Calculated properties

* B1 Bi2 Ni6 [Fm-3m, No. 225]: PET-OMat-S (machine-learned potential) bulk modulus 129 GPa
* C6H6AlIO2 [P-1]: HSE06+D3 theoretical smallest direct gap 4.215 eV
* Mg2Pb3S3Se2 [Imm2], at 6 GPa: r2SCAN+D3(BJ) theoretical smallest direct gap 0.868 eV
* As2 B1 Ga3 P1 Sb1 [P1, No. 1]: PET-OMAD-S (machine-learned potential) volume 20.6 Å³/atom
* CeIr3B [Pm-3m]: r²SCAN spin polarisation near the Fermi level 75.33 %, largest spin moment on one atom 0.261 μB
* Ga3 N2 P1 [R32, No. 155], fixed Ga3N2As cell: HSE12s theoretical smallest direct gap 3.009 eV, hole mass (harmonic mean over directions) 1.744 m_e
* Al3 Ca3 O14 Sn2 V1 [P321, No. 150]: HSE06 formation energy -2.57 eV/atom
* C3 Ge3 Si4 [Cm, No. 8]: r²SCAN shortest distance from Ge to its first shell of neighbours 1.998 Å, longest distance from Ge to its first shell of neighbours 2.374 Å
* Ge1 Nb1 Pt1 [Pnma, No. 62]: r²SCAN elastic Debye temperature 289.3 K
* L21 NbCo2Al: PBEsol+DMFT largest lasting moment of a d shell in the paramagnet 0.567 μB, largest instantaneous moment of a d shell 1.709 μB, mass enhancement of the quasiparticles 2.069
* Ir1 Zr1 [P4/mmm, No. 123]: LDA density of states within about 0.2 eV of the Fermi level 0.955 states/eV per atom, mean Fermi velocity 4.929 10⁵ m/s, shear modulus (Hill average) 51.48 GPa, Young's modulus (Hill average) 143.7 GPa, elastic constant C11 267.3 GPa, elastic constant C12 190.2 GPa
* Na3 O4 Rh1 [I4/mmm, No. 139]: r²SCAN density of states within about 0.2 eV of the Fermi level 0.437 states/eV per atom, spin polarisation near the Fermi level 92.96 %, largest spin moment on one atom 0.988 μB
* Ag2PdHg2Cl8 [C2/m]: rVV10 hole mass (harmonic mean over directions) 1.211 m_e
* Ag1 As3 Si2 [Cc, No. 9]: r²SCAN density 4.840 g/cm³, mean distance to the nearest neighbour 2.375 Å, lattice constant a 6.856 Å, lattice constant b 12.05 Å, lattice constant c 6.785 Å, β of the conventional cell 107.8 °
* CrP2 (chromium diphosphide) [P63/mmc, No. 194]: PBEsol theoretical smallest direct gap 0.334 eV
* MgCo2B2 [I4/mmm]: HSE12s density of states within about 0.2 eV of the Fermi level 0.105 states/eV per atom, shear modulus (Hill average) 115.1 GPa, Young's modulus (Hill average) 278.9 GPa, elastic constant C11 329.4 GPa, elastic constant C12 83.25 GPa, elastic constant C13 103.3 GPa
* Hf1 Po1 [P63/mmc, No. 194]: r²SCAN lowest optical phonon at the zone centre (negative if imaginary) 73.21 cm⁻¹
* Co1 Mn2 Si1 [F-43m, No. 216]: r2SCAN+rVV10 (remark: doubtful: it includes the strain energy of another functional's geometry) formation energy -0.21 eV/atom
* Ba1 Cd1 Sb2 [P4/nmm, No. 129]: PBEsol lowest optical phonon at the zone centre (negative if imaginary) -98.87 cm⁻¹
* Mg1 Pb2 Se1 Te2 [I4/mmm, No. 139]: LDA volume 29.0 Å³/atom
* Cu1 Ni1 Sn8 [C222, No. 21]: PBEsol formation energy -0.09 eV/atom
* H6 K1 Mn1 Na1 [P42/mmc, No. 131]: LDA volume 12.0 Å³/atom
* C9H3Br2NO2S [C2/c, No. 15]: r2SCAN+D4 theoretical smallest direct gap 2.895 eV
* Ca1 Cu4 O4 Sr1 [I-4m2, No. 119], [100], [001] shear strain component = +6.75%: PET-OMAD-S (machine-learned potential) energy relative to the unstrained cell 4.423 meV/atom, shear stress 1.840 GPa
* Mo1 O6 W1, nanosheet, in-plane strain: +1.6%, biaxial: GW (G₀W₀@PBE) theoretical smallest direct gap 4.907 eV
* Al4 Ge1 Ru6 Si1 [C2/m, No. 12]: TPSS density of states within about 0.4 eV of the Fermi level 0.571 states/eV per atom
* Hg3 Se4 Sn1 [I-42m, No. 121], +2% axial strain in the [100] direction: HSE06 theoretical smallest direct gap 1.605 eV, energy relative to the unstrained cell 0.679 meV/atom, uniaxial stress, positive in tension 0.370 GPa
* Al1 B3 N4 [Cm, No. 8]: r2SCAN+rVV10 volume 8.4 Å³/atom
* Ge2 P1 Sb3 Zn2 [C2, No. 5]: HISS+SOC theoretical smallest direct gap 0.952 eV
* Fe2Si (diiron silicide) [P-3m1, No. 164], +1% (0001) biaxial strain: MS1 (remark: doubtful) density of states within about 0.2 eV of the Fermi level 0.255 states/eV per atom, spin polarisation near the Fermi level 96.22 %, largest spin moment on one atom 2.664 μB
* Ga7AlP4As4 [R3m]: PBEsol formation energy -0.37 eV/atom
* Mg5 Se4 Sn1 Te2 [Pmm2, No. 25]: PBEsol density of states within about 0.4 eV of the Fermi level 0.226 states/eV per atom